Calculated properties

transition-state theory on optB88-vdW//r²SCAN+rVV10 (no better than guessing on published processes) predicts that the initial uptake of MoO2Cl2 with no inhibitor on clean tungsten (110) versus OH-terminated amorphous HfO2 (6.7 OH/nm²) (precursor at 10 Pa) (remark: r2SCAN+rVV10 missed its lab check on sticking probabilities; first steps on ideal surfaces, not a film's selectivity; one patch of a glass that a learned potential made; this approach missed its lab check on selectivity; uptake on W(110) may be too high) has a log10 of the uptake rate ratio of W(110) to HfO2 at 250 °C of 0.0, a log10 of the uptake rate ratio of W(110) to HfO2 at 400 °C of 0.0 and a log10 of the uptake rate ratio of W(110) to HfO2 at 550 °C of 0.1.